| Compound | Space group | System | Functional | Calculated band gap [eV] | expt. |
|---|---|---|---|---|---|
| WVTe4 | Amm2 | - | HSE06 | 0.20 | - |
| 1T-HfS2 | - | - | evGW0@r²SCAN | 2.10 | band gap 1.96 eV (indirect) |
| W4TiC5 | P-6m2 | - | HSE06 | 0.00 | - |
| In2Al2NP3 | Amm2 | biaxial ε∥ = -4.5%, (001) plane | LDA | 0.00 | - |